Computed values

1. pristine TiN(100) against an amorphous SiO$_{2}$ surface carrying 4.1 OH groups per nm², initial uptake of tricarbonyl(trimethylenemethane)ruthenium after the inhibitor butyltrihydroxysilane (100 Pa; a layer with a one-molecule gap in each cell wherever it stays), precursor gas at 10 Pa: transition-state theory on optB88-vdW//r2SCAN+rVV10 (no better than guessing on published processes) (remark: r2SCAN+rVV10 missed its lab check on sticking probabilities; first steps on ideal surfaces, not a film's selectivity; one patch of a glass that a learned potential made; the limits are for a further step that takes 1 s or no time; the reference surface relaxed to a lower form; the slab has a lower form; this approach missed its lab check on selectivity; uptake on SiO2 may be too high; uptake on TiN(100) may be too low) lower limit of the base-10 logarithm of the rate of uptake on TiN(100) relative to that on SiO$_{2}$ at 250 °C -33.3, lower limit of the base-10 logarithm of the rate of uptake on TiN(100) relative to that on SiO$_{2}$ at 350 °C -28.1, upper-bound log10 uptake-rate ratio TiN(100)/SiO$_{2}$ at 250 °C -28.6, upper-bound log10 uptake-rate ratio TiN(100)/SiO$_{2}$ at 350 °C -22.1